crystal; space group; theory; density of states within about 0.4 eV of the Fermi level [states/eV per atom]; highest zone-centre vibration of the computed cell [cm⁻¹]
CdZnZrY; I4/mmm, no. 139; N12; 0.851; 192.1